Computed values

Calculations on interstitial Cu in HfZrO4 (Cmmm) with r²SCAN (remark: this charge state isn't settled) yield a QTAIM charge of the Cu atom with the defect in the +3 charge state of 1.35 e.
Calculations on m-phase Hf0.5Zr0.5O2 (P21/c), uncompensated V_O site fraction 1.56% (no applied stress, one SQS realization with cell contents Hf16Zr16O63) with HSE06 on r2SCAN+rVV10 geometries (remark: not checked against measurements) yield an E_HOMO − E_HOMO(polar Pca2_1 phase), anion-aligned of -0.05 eV and a conduction band minimum relative to that of the polar Pca21 phase (aligned at the anions) of -0.08 eV.
With r²SCAN, we obtain for InP (F-43m) with a substitutional sulfur concentration of 1.2×10²¹ cm⁻³ (6.25% of the phosphorus sublattice) (periodic neutral dopants, pristine r2SCAN+rVV10 cell) (remark: not checked against measurements; rough, as the carriers share unlike valleys) an average relative lattice constant change expected on relaxing the supercell of 0.346 %, a solute lattice expansion coefficient (linear strain per solute number density) of 2.82 Å3 and a theoretical ΔE_g from dopant-induced strain only of -0.061 eV.
With r²SCAN, we obtain for a Si dangling bond (backed by two Ge and one Si) with P in place of the Si near the interface of HfO2/SiO2 on Si0.75Ge0.25(001) strained to Si (0.6 Å into the Si0.75Ge0.25 from interface 4, the lower (001) face of Si0.75Ge0.25 against SiO2) (remark: one site in one model; shallow levels aren't counted) a q (E_VBM ≤ E_F ≤ E_CBM, Si0.75Ge0.25) of 0.00 e.
Calculations on the reaction 3 MoO2Br2(g) → Mo(s) + 2 MoOBr3(g) + 2 O2(g) with ωB97M(2) with measured sublimation enthalpies (remark: the same calculation in ωB97M-V missed its lab check) yield an enthalpy of reaction at 298 K of 9.68 eV.
With transition-state theory on r2SCAN+rVV10, we obtain for the reaction SiMe2(tBu)(NMe2) → SiMe2(tBu)* + NMe2* (SiMe2(tBu)(NMe2) = (tert-butyl)(dimethylamino)dimethylsilane) on bare Ru(0001) (1.01 nm² cell, gas at 10 Pa) (remark: this method missed its lab check on sticking probabilities; a lower path may exist; crowded by its periodic images; with estimated vibrations) a log10(A / s⁻¹) for the reaction from the adsorbed state at 250 °C of 12.6 and a base-10 logarithm of the unimolecular rate constant from the adsorbed state in s⁻¹ at 250 °C of 1.1.
Calculations on the reaction H2S(g) → SH* + H* (dissociative adsorption; SH goes to the Ga atom and H to the As atom) at a threefold atom at the trench's edge and the dimer atom that it bears (bare Ga and bare As) on clean GaAs(001)-β2(2×4) (cell cross-section 2.55 nm² parallel to the surface) with RPBE//r2SCAN+rVV10 (remark: r2SCAN+rVV10 missed its lab check on barriers) yield an activation energy from the adsorbed state of 0.66 eV, an apparent barrier referenced to separated reactants of 0.47 eV and a reverse barrier of 0.90 eV.
With HSE, we obtain for La,P-codoped polar orthorhombic Hf0.5Zr0.5O2 (Pca2₁) with 6.25% La and 6.25% P on the cation sites (fully relaxed, one Hf14Zr14La2P2O64 special quasirandom structure (SQS), single-domain, x_1 along the long axis and x_3 along P, with P referenced to fluorite) (remark: not checked against measurements; the polar phase is strongly distorted; a more distorted form of the stress-free polar phase is lower) an elastic stiffness C44 of 68 GPa, an elastic stiffness C55 of 26 GPa and an elastic stiffness C66 of 30 GPa.
With rev-vdW-DF2, we obtain for the elementary step N2H4* → 2 NH2* over Rh(111) in the presence of 1.9 coadsorbed acac ligands per nm² (1.57 nm² cell, acac: acetylacetonate) (remark: this method missed its lab check on clean surfaces' barriers; the clean surface's cell may differ in width) a transition-state destabilization relative to the clean surface, both energies referenced to the gas (positive = less stable) of -0.16 eV.
Calculations on a vacuum-separated ZrO2 (110) slab containing 6 cation planes and constructed from the tetragonal structure (space group P42/nmc) (2 O removed from each face of the 26 Å² slab cell with 2 F added for each one, indexed using cell edges of 3.6, 3.6 and 5.2 Å) with PBEsol on r2SCAN+rVV10 geometries (remark: not checked against measurements; it may have no barrier to the lower form; only metastable) yield a γ_surf (mean of both faces, relative to the crystal and free HF and H2O at 0 K) of -1.2 J/m2, an E_rel w.r.t. bulk monoclinic P21/c, HF(g) and H2O(g) at 0 K of -260.6 meV per cation, a ΔE per O → 2 F exchange vs. the bare slab (HF in, H2O out, negative if favorable) of -2.524 eV and an absolute electrostatic potential energy difference between the vacuum regions on either side of the slab of 0.11 eV.
Calculations on Sb on Nb's site in Nb (Im-3m) with RPBE + defect scattering theory yield a specific residual resistivity (dilute limit) of 5.79 μΩ cm per at.%.
Calculations on gaseous PtBr (name: platinum monobromide) with CCSD(T)//ωB97X-D3(BJ) (remark: not checked against measurements) yield an adiabatic IE of 9.32 eV.
With RPBE-D3//r2SCAN+rVV10, we obtain for SnCl4 on the hydroxylated (001) facet of anatase-phase TiO2 carrying 4.7 terminal OH groups per nm² (adsorbed as the whole molecule, 0.78 per square nanometre) (remark: not checked against measurements; the real surface's reconstruction is left out) a binding energy to the surface (negative if bound) of -0.59 eV.
Calculations on F occupying the oxygen site in a-In2O3 (averaged across sites) with DD-PBE0 (remark: a learned potential made the glass; not checked against measurements; some sites trap no further electrons; some of its traps are shallow in r2SCAN, and may ionise in a larger cell) yield a (+/−) thermodynamic transition level below the conduction band edge of -0.92 eV.
Calculations on a C atom (in C2H6Si; bonded to 3 H and Si; one of 2 alike) of the adsorbed product of the step SiMe3* → SiMe2* + Me* (earlier: SiMe3(NMe2) dissociates at its bond to NMe2) on Cu(111) (clean surface) (coverage 1.14 × 10¹⁴ cm⁻²) with r2SCAN+rVV10 (remark: the product may have lower forms) yield a shortest C-H bond distance of 1.09 angstrom, a C-H bond length (max) of 1.10 angstrom, a bond distance R(C–Si) of 1.89 angstrom and a perpendicular height above the outermost heavy atom of the adsorbate-free substrate of 3.1 angstrom.
With DD-r2SCAN, we obtain for the N(P)–v(In) pair in indium phosphide (InP) (ground-state configuration in each charge state) a V_rel (q = -3, E_F = VBM) of -32.2 Å3, a defect relaxation volume in charge state -3 at E_F = E_CBM of -74.3 Å3, a formation energy shift per percent of tensile biaxial (001) strain, q = -3, at E_F = E_V of 130 meV/%, a rate of change of the formation energy with uniaxial-stress tensile strain along [110], q = -3, Fermi energy at the valence band edge, lowest value over orientations of 46 meV/% and a maximum strain derivative of the defect formation energy over orientations, uniaxial tension along [110], charge state -3, Fermi level at the VBM of 82 meV/%.